formula & case & theory & remark & result \\
\hline
single gas-phase pair of neutral Rb and Cd atoms & lowest state found, head-on (180° c.m. scattering), c.m. energies & scalar-relativistic PBE0 & not checked against measurements & distance of closest approach (at 1 eV) 2.699 Å; distance of closest approach (at 3 eV) 2.293 Å; distance of closest approach (at 10 eV) 1.843 Å; distance of closest approach (at 30 eV) 1.501 Å; distance of closest approach (at 100 eV) 1.176 Å; distance of closest approach (at 300 eV) 0.923 Å \\
single gas-phase pair of neutral Ti and Hf atoms & lowest state found, head-on (180° c.m. scattering), c.m. energies & scalar-relativistic r2SCAN & not checked against measurements; r2SCAN's free Ti atom has a configuration that isn't the lowest in CCSD(T); lacks spin-orbit coupling, which matters here & distance of closest approach (at 1 eV) 1.725 Å; distance of closest approach (at 3 eV) 1.644 Å; distance of closest approach (at 10 eV) 1.487 Å; distance of closest approach (at 30 eV) 1.296 Å; distance of closest approach (at 100 eV) 1.050 Å \\
single gas-phase pair of neutral Kr and Re atoms & lowest state found, head-on (180° c.m. scattering), c.m. energies & scalar-relativistic LDA & not checked against measurements & distance of closest approach (at 300 eV) 0.932 Å; distance of closest approach (at 1000 eV) 0.688 Å; distance of closest approach (at 3000 eV) 0.508 Å \\
single gas-phase pair of neutral Sb and Cs atoms & lowest state found, head-on (180° c.m. scattering), c.m. energies & scalar-relativistic r2SCAN & not checked against measurements & distance of closest approach (at 1 eV) 2.495 Å; distance of closest approach (at 3 eV) 2.252 Å; distance of closest approach (at 10 eV) 1.950 Å; distance of closest approach (at 30 eV) 1.653 Å; distance of closest approach (at 100 eV) 1.311 Å; distance of closest approach (at 300 eV) 1.022 Å \\
single gas-phase pair of neutral Li and Pb atoms & lowest state found, head-on (180° c.m. scattering), c.m. energies & scalar-relativistic ωB97M-V & not checked against measurements & distance of closest approach (at 300 eV) 0.567 Å; distance of closest approach (at 1000 eV) 0.3669 Å; distance of closest approach (at 3000 eV) 0.2284 Å \\
single gas-phase pair of neutral V and Xe atoms & lowest state found, head-on (180° c.m. scattering), c.m. energies & scalar-relativistic Hartree-Fock & not checked against measurements & distance of closest approach (at 1000 eV) 0.619 Å; distance of closest approach (at 3000 eV) 0.4361 Å \\
single gas-phase pair of neutral Mg and Ga atoms & lowest state found, head-on (180° c.m. scattering), c.m. energies & scalar-relativistic r2SCAN & not checked against measurements & distance of closest approach (at 1000 eV) 0.4508 Å; distance of closest approach (at 3000 eV) 0.2982 Å \\
single gas-phase pair of neutral Zn and Os atoms & lowest state found, head-on (180° c.m. scattering), c.m. energies & scalar-relativistic PBE0 & not checked against measurements & distance of closest approach (at 300 eV) 0.877 Å; distance of closest approach (at 1000 eV) 0.658 Å; distance of closest approach (at 3000 eV) 0.4847 Å \\
single gas-phase pair of neutral Ba and Ir atoms & lowest state found, head-on (180° c.m. scattering), c.m. energies & scalar-relativistic ωB97M-V & not checked against measurements & distance of closest approach (at 300 eV) 1.021 Å; distance of closest approach (at 1000 eV) 0.770 Å; distance of closest approach (at 3000 eV) 0.568 Å \\
single gas-phase pair of neutral S and Cs atoms & lowest state found, head-on (180° c.m. scattering), c.m. energies & scalar-relativistic CCSD(T) & not checked against measurements & distance of closest approach (at 1 eV) 2.065 Å; distance of closest approach (at 3 eV) 1.942 Å; distance of closest approach (at 10 eV) 1.711 Å; distance of closest approach (at 30 eV) 1.448 Å; distance of closest approach (at 100 eV) 1.145 Å; distance of closest approach (at 300 eV) 0.849 Å \\
single gas-phase pair of neutral Be and Zr atoms & lowest state found, head-on (180° c.m. scattering), c.m. energies & scalar-relativistic r2SCAN & not checked against measurements & distance of closest approach (at 300 eV) 0.543 Å; distance of closest approach (at 1000 eV) 0.3493 Å; distance of closest approach (at 3000 eV) 0.206 Å \\
an isolated pair of neutral Sn and Au atoms & lowest electronic state found, head-on collision, by centre-of-mass energy & scalar-relativistic MP2 & not checked against measurements & distance of closest approach (at 1 eV) 1.959 Å; distance of closest approach (at 3 eV) 1.885 Å; distance of closest approach (at 10 eV) 1.730 Å; distance of closest approach (at 30 eV) 1.530 Å; distance of closest approach (at 100 eV) 1.271 Å; distance of closest approach (at 300 eV) 1.019 Å \\
single gas-phase pair of neutral Cr and Mo atoms & lowest state found, head-on (180° c.m. scattering), c.m. energies & scalar-relativistic ωB97M-V & not checked against measurements & distance of closest approach (at 1 eV) 1.619 Å; distance of closest approach (at 3 eV) 1.515 Å; distance of closest approach (at 10 eV) 1.364 Å; distance of closest approach (at 30 eV) 1.199 Å; distance of closest approach (at 100 eV) 0.989 Å; distance of closest approach (at 300 eV) 0.794 Å \\
single gas-phase pair of neutral O and Ne atoms & lowest state found, head-on (180° c.m. scattering), c.m. energies & scalar-relativistic r2SCAN & not checked against measurements & distance of closest approach (at 1000 eV) 0.2802 Å; distance of closest approach (at 3000 eV) 0.1554 Å \\
an isolated pair of neutral Fe and La atoms & lowest electronic state found, head-on collision, by centre-of-mass energy & scalar-relativistic LDA & not checked against measurements & distance of closest approach (at 1000 eV) 0.621 Å; distance of closest approach (at 3000 eV) 0.4479 Å \\
single gas-phase pair of neutral Cs and Tl atoms & lowest state found, head-on (180° c.m. scattering), c.m. energies & scalar-relativistic ωB97M-V & not checked against measurements & distance of closest approach (at 300 eV) 1.056 Å; distance of closest approach (at 1000 eV) 0.791 Å; distance of closest approach (at 3000 eV) 0.579 Å \\